compound  symmetry  case  functional  net μ_spin per cell [μB]  largest local spin magnetic moment μ_spin [μB]
MgMnF4 (magnesium manganese fluoride)  P2_1/c  chlorine incorporated on the fluorine sublattice (next to 1 Mg and 2 Mn), substitution level 1/24  LDA  0.000  4.858
Ba2CuO2F  R-3m  neutral barium vacancy, calculated in a cell of 42 atoms  r²SCAN  2  0.262